Computed values

HSE06 run on KOsF6 (space group R-3, No. 148) finished: theoretical smallest direct band-gap energy Eg,dir = 3.81 eV
HSE06 run on Zn2TeSe (space group R3m, No. 160) finished: theoretical smallest direct band-gap energy Eg,dir = 1.47 eV, density = 5.38 g/cm3, energy relative to the most stable decomposition products = 30 meV/atom; vs measured: ZnSe0.5Te0.5 (alloy, F-43m): band gap 2.12 eV